First-principles data

Ba3LaRu2O9 (P63/mmc), (10-10) surface, ending in half a plane of Ba2La2 over O | DFT (r2SCAN) | filled surface states above valence top 0.27 eV | tensile surface stress averaged over directions 1.6 N/m
Ag2PtF6(01-12) surface (No. 148), outermost layer F, subsurface Ag | r²SCAN+rVV10 | filled surface states above valence top 0.20 eV | tensile surface stress averaged over directions 0.3 N/m
Ba3AlO4F(100) surface (No. 62), outermost layer O (out of OF), subsurface F (out of OF), 2 Ba, Al, 2 O, Ba, O, O, Ba, 2 O, Al, 2 Ba, OF, OF and 2 Ba | DFT (r2SCAN) | filled surface states above valence top 0.28 eV | empty surface states below conduction bottom 1.51 eV | tensile surface stress averaged over directions -0.3 N/m
Ba6Te2Se3S(512) surface (No. 12), outermost layer Ba2TeSe (out of Ba6Te2Se3S), subsurface Ba4TeSe2S (out of Ba6Te2Se3S) and Ba6Te2Se3S | r²SCAN+rVV10 | filled surface states above valence top 0.12 eV | tensile surface stress averaged over directions 0.3 N/m
ScVO4(112) surface (No. 63), outermost layer O, subsurface O, O and VO | DFT (r2SCAN) | filled surface states above valence top 0.65 eV | tensile surface stress averaged over directions 1.7 N/m
KClO3(100) surface (No. 62), outermost layer O, subsurface Cl | DFT (r2SCAN) | filled surface states above valence top 0.12 eV | tensile surface stress averaged over directions 0.2 N/m
calcite-type NiCO3(10-14) surface, outermost layer O, subsurface NiCO | r²SCAN+U | filled surface states above valence top 0.44 eV | empty surface states below conduction bottom 0.37 eV | tensile surface stress averaged over directions 1.7 N/m
BaSc2Si3O10 (P21/m), (130) surface, ending in O over O and O | DFT (r2SCAN) | filled surface states above valence top 0.83 eV | empty surface states below conduction bottom 0.45 eV | tensile surface stress averaged over directions 1.1 N/m